r2SCAN with HSE06 band edges predicts that P vacancy in YP5 (space group P21/m) (site 4f at 0.29 0.53 0.4, in the growth that favours it most) has a formation energy with Fermi level at valence band top (charge +1) of 0.95 eV, a formation energy with Fermi level at valence band top (charge 0) of 1.62 eV and a formation energy with Fermi level at valence band top (charge -1) of 2.78 eV. r2SCAN gives a neutral Sr vacancy defect in SrRu2O6 (space group #162) (Sr-rich limit) a formation energy of 9.64 eV.